Compound  Space group  Case  Theory  Remark  Result
SnGe7  Pm  P substituting for Ge (site 14 of 14), 7.14% P  HSE  -  density of states within about 0.4 eV of the Fermi level 0.159 states/eV per atom
W2IrCo  P4/mmm  Ir_Co^0, cell size N_atoms = 32  r²SCAN  -  density of states within about 0.4 eV of the Fermi level 0.510 states/eV per atom
VRuFePt  Pmmm  neutral V vacancy, 32-atom cell  r²SCAN  doubtful  density of states within about 0.4 eV of the Fermi level 0.792 states/eV per atom; spin polarisation near the Fermi level -38.67 %; net spin moment of the cell 23.33 μB; largest spin moment on one atom 3.232 μB
AuAg14Zn  Amm2  -  AM05  -  density of states within about 0.4 eV of the Fermi level 0.250 states/eV per atom